1. amorphous In-Zn oxide (In:Zn = 1:3), Zn atom (bonded to 4 O; to 5 O without the defect; 3.42 Å from the defect) at an O vacancy (charge 0; the missing O was bonded to 2 In and 2 Zn; nearest metals In at 1.4 Å, Zn at 2.1 Å, In at 2.7 Å, Zn at 3.2 Å and Zn at 3.3 Å): HSE06 on r²SCAN geometries (remark: such values missed their lab check; a learned potential made the glass; includes a lasting rearrangement of the glass) quadrupole coupling C_Q of ⁶⁷Zn -15.3 MHz